DFT results

formula  space group  case  experiment  functional  remark  result
Ga3Al2P4As  Cm  neutral H interstitial, 30-atom cell, from the pure elements  -  MS2  doubtful: it includes the strain energy of another functional's geometry  formation energy E_f 2.00 eV
InSbSe₃  R3m, No. 160  -  -  PBE+D3(BJ)  -  bulk modulus B 39 GPa
CdZrCSe  P3m1, No. 156  Hf_Zr, substituted fraction x = 1/9  -  PBE  -  unit cell dimension a 4.030 angstrom; length of lattice vector c 6.630 angstrom; average distance from the dopant site to its nearest neighbor 1.979 angstrom; volumetric strain based on volume per atom 0.032 %
TiMoCo₆  P6̄m2, No. 187  -  -  PBE  -  electronic DOS in a window of about ±0.4 eV centered on the Fermi energy 1.156 states/eV per atom
Ga₅P₄Sb  Imm2, No. 44  -  -  MACE-MPA-0 (machine-learned potential)  -  GH 39.45 GPa; Young's modulus (Voigt–Reuss–Hill average) 100.2 GPa
TaOs₂Al  Fm3̄m, No. 225  (110) face, 6.5 Å thick layer  -  PBE  -  computed bandgap 0.00 eV
In6As5Sb  Cm  (010) surface, 13.1 Å film  -  PBEsol  -  electron affinity χ 4.25 eV
monoclinic HfO2  P21/c  (010) surface, 5.1 Å film  -  LDA  -  ionization potential (IP) 4.08 eV
Hf3ZrS8  P1  -  -  PBEsol  -  CBM effective mass 0.62 mₑ
2H-WS2  P63/mmc  -  a = 3.18 Å (tungstenite), density = 7.5 g/cm³ (C7)  rev-vdW-DF2  -  unit cell dimension a 3.172 angstrom; length of lattice vector c 12.40 angstrom; crystal density 7.622 g/cc; average nearest-neighbor distance ⟨dNN⟩ 2.417 angstrom; avg. interlayer spacing 6.201 angstrom
KCd₁₃  Fm3̄c, No. 226  Al_Cd (12-fold site), substituted fraction x = 1/26  -  PBEsol  -  unit cell dimension a 13.60 angstrom; ⟨d⟩ from the doped site to its 12 NNs 2.911 angstrom; volumetric strain based on volume per atom -1.008 %
PbFCl-type LaOCl  -  (101) face, 14.2 Å thick layer  -  HSE06+D3(BJ)-ATM  -  computed minimum direct band gap 5.556 eV